Q: What does PBEsol give for A15 V3Pb [Pm-3n]?
A: The lowest optical phonon frequency at Γ (imaginary shown as negative) is 66.33 cm^-1.

Task: estimate the LDA result for PTO (PbTiO3) [P4mm].
Answer: a-axis lattice constant 3.865 angstrom, lattice parameter c 4.030 angstrom, D_calc 8.358 g/cm^3 and nearest-neighbor distance averaged over all atoms 2.001 angstrom
Experimentally, PbTiO3 (P4mm) has a = 3.9, c = 4.14 Å (tetragonal perovskite (E2_1)) and a density of 7.9 g/cm³ (single crystal).

Q: What does PBE+D3(BJ) give for Re2S3Se [Pm]?
A: The formation energy from the elements is -0.42 eV/atom.

Q: What does PET-OMAD-S (machine-learned potential) give for SrAuSi3 [I4mm] (+1.5% biaxial strain in the (001) plane)?
A: The volume is 19.3 Å³ per atom.